compound  system  functional  remark  +1/0 trap level above the valence band edge of 4H-SiC [eV]
V_Si near the interface of SiO₂ on polar 4H-SiC surfaces (interface model 4)  in 4H-SiC, 1.3 Å from C-face SiO₂/4H-SiC(000-1) interface 2, site coordinated by 4 C  HISS  one site in one model; a metastable level in HSE06; the defect moves or rebonds away from this site; includes a wider rearrangement of the stack; its rebonding leaves an atom further out short of a bond; not converged with the cell's size; the same calculation in HSE06 missed its lab check  3.00